- Ba2AgPd3Zn4 in C222: r2SCAN meta-GGA ρ 7.433 g/cm3, mean nearest-neighbour distance 2.733 Å, a-axis lattice constant 6.449 Å, unit cell dimension b 10.15 Å, lattice parameter c 6.578 Å, mean separation ⟨d⟩ between silver and its 4 closest neighbors 2.637 Å